Calculated properties

δ′-Ti2N / DFT-LDA / density of states within about 0.2 eV of the Fermi level 0.397 states/eV per atom
rhombohedral CrF3 [R-3c], in the unit cell of MoF3 / GGA-PBEsol / mean distance to the nearest neighbour 1.949 Å / mean distance from the Cr site to its 6 nearest neighbours 1.949 Å
tetragonal YInF6 [P4/mmm], +1.5% biaxial strain parallel to (110), zero out-of-plane strain / HSE06@PBE / calculated band gap 6.53 eV
InAl3As4 [P2/m] / rev-vdW-DF2 / density of states within about 0.2 eV of the Fermi level 0.315 states/eV per atom
trigonal In2AlP3 [P3m1], (11-20)-plane biaxial strain: -1% / GGA-PBE / calculated band gap 1.10 eV
Au2Na3Ag3Se4 [Cm] / MACE-MPA-0 (machine-learned potential) / energy of formation -0.41 eV/atom
Pb2ZrTiO6 [Pmm2], +1% biaxial strain in the (001) plane / LDA+U / mean electron mass 0.32 m_e
tetragonal Ta5Ge3 [I4/mcm], (001)-plane biaxial strain: +0.5% / r2SCAN meta-GGA / strain normal to the (001) plane -0.413 %